DFT results

formula & method & DLTS peak temperature [K] \\
\hline
Ca impurity in Ga$_{31}$In$_{5}$N$_{36}$ & HSE06 level and multiphonon plus radiative capture, with detailed balance & 290 \\
C in GaN & HSE06 level and multiphonon plus radiative capture, with detailed balance & 420 \\
Na–S in Al30In6N36 & HSE06 level and multiphonon plus radiative capture, with detailed balance & 703 \\